formula & space group & case & theory & remark & result \\
\hline
amorphous mixed oxide of indium, gallium and zinc in the atomic proportions 1:3:6 & - & H atom (neighbours Zn at 1.57 Å (which has 3 O), Zn at 1.84 Å (4 O); nearest O at 2.30 and 2.60 Å) at interstitial H (charge -1; as H on metal; nearest metals Zn at 1.6 Å, Zn at 1.8 Å, Zn at 2.6 Å, Ga at 2.9 Å and Ga at 3.4 Å) & HSE06 on r²SCAN geometries & such values missed their lab check, which had only other elements; a learned potential made the glass; usually not the lowest form at this charge; includes a lasting rearrangement of the glass & C_Q (e²qQ/h) of ²H 0.057 MHz; quadrupole asymmetry parameter η 0.61 \\
monoclinic hafnium dioxide & - & hafnium monovacancy complexed with the hydrogen interstitial, net spin 0 μB at charge +1 and 1 μB at charge 0, in a metastable form at charge 0 & DD-r²SCAN & a lower electronic state was found; such values missed their lab check & vertical emission energy for radiative capture of an electron by the defect in charge state +1 0.41 eV \\
single In adatom on bare rutile TiO2(110) & - & unreacted with the surface & HSE06+D3(BJ)//r²SCAN+rVV10 & the same calculation in r2SCAN+rVV10 missed its lab check; the program warned about an electronic state; depends on the slab's thickness & energy required to remove the adatom from the surface to vacuum as a free atom 2.39 eV \\
hexagonal carborundum & P6$_3$mc & interstitial Na atom at the (4,4) 4SSF on (0001), 4H polytype, Zhdanov numbers counted towards the Si face, charge +1 & r²SCAN (VASP) & not checked against measurements; uncertain by about 0.01 eV from the potential step across the fault & ΔE$_{seg}$, lowest-energy site close to the fault middle, measured from the energetically favoured side of the polar fault, negative when bound 0.125 eV \\
dual cation-doped m-ZrO$_2$ (P21/c) with La on 3.12% and Sc on 3.12% of cation sites and charge-compensating vacancies on 1.56% of O sites & - & stress-free, one quasi-random Zr30LaScO63 cell & HSE06 hybrid DFT & not checked against measurements & shortest pseudocubic lattice parameter 5.162 Å; intermediate pseudo-cubic cell parameter 5.211 Å; long-axis lattice parameter of the pseudocubic cell 5.332 Å \\
the reaction Mo((CH3)3CN)2(N(CH3)2)2* → Mo((CH3)3CN)2(N(CH3)2)* + N(CH3)2* on Mo(110) precovered with 14.3 Zn per nm² & - & 1.75 nm² cell & r²SCAN+rVV10//rev-vdW-DF2 & the same calculation in rev-vdW-DF2 missed its lab check on clean surfaces' barriers; DFT didn't follow the whole path; it binds differently on the clean surface & change in apparent activation energy relative to the clean surface, both measured from the gas phase 3.59 eV \\
hafnium zirconate & Pc & tungsten atom occupying a hafnium lattice site, polar orthorhombic phase, Hf and Zr in alternate (001) planes, charge +1, spin 1/2, about C1 symmetry, nucleus: W with 7 O at 1.93 to 2.21 Å, part of the defect and with the most spin & PBEsol on HSE06 geometries & transition-metal guests' couplings missed their lab check; much of the isotropic part may be the PAW potential's error; the PAW potential made test molecules' isotropic parts too large; the orbital term is left out, and may be large; the isotropic part lacks core polarization & isotropic component of the ¹⁸³W hyperfine interaction -110 MHz \\
regular Si-Si bond with added H and OH near the interface of SiO2 on Si0.75Ge0.25(001) strained to Si & - & 1.6 Å into the Si0.75Ge0.25 from interface 1 & TASK & one site in one model; shallow levels aren't counted; a lower structure may be missing; its depth differs with its charge & charge state stable throughout the band gap of Si$_{0.75}$Ge$_{0.25}$ 0.00 e \\
tetragonal copper dialuminide & I4/mcm & freestanding 0.99-nm-thick (110)-oriented thin film, 9 atomic layers, both faces Al-terminated and cut 1.35 Å above the next Al layer, with 4.9 Cl atoms/nm² adsorbed in an ordered layer on the top face & r2SCAN meta-GGA & - & optimized spacing between layers 1 and 2, counted from the top surface 1.380 Å; optimized spacing between layers 2 and 3, counted from the top surface 0.666 Å; optimized spacing between layers 3 and 4, counted from the top surface 0.875 Å \\
amorphous Al$_2$O$_3$ with 7.2 × 10¹⁴ F atoms/cm² & - & etch step HCl(g) → Cl (on 1 Al) + H (on 1 O), with the surface's O-Al and O-Al parted (HCl splitting its H-Cl bond, starting over Al and O), 1.11 nm² cell & rev-vdW-DF2//r²SCAN+rVV10 & not checked against measurements; one patch of a glass that a learned potential made; the surface is metastable, as it has a lower form & reactant adsorption energy (negative if bound) -0.64 eV \\
amorphous indium gallium oxide with an atomic In:Ga ratio of 1:1 & - & O atom (bonded to 3 In at 2.13 to 2.16 Å), defect-free, quenched sample 5 & r2SCAN meta-GGA & such values missed their lab check; a learned potential made the glass & ¹⁷O quadrupolar coupling constant C_Q 2.57 MHz; quadrupole asymmetry parameter η 0.66 \\
Si$_{0.5}$Ge$_{0.5}$(100)-(2×1):Cl with one Cl per dimer atom & - & Hf atom (bonded to 4 N, and to Cl of the surface) of intact adsorbed Hf(NMe2)4, coverage 0.82 per nm² & PBEsol ΔSCF on r²SCAN+rVV10 geometries & not checked against measurements; one random arrangement of the alloy; at best metastable, as a reacted form is lower; less sure for a transition metal in a compound & Hf 4f7/2 CLS (reference: Hf bonded to 4 N in gas-phase TDMAHf) 0.83 eV \\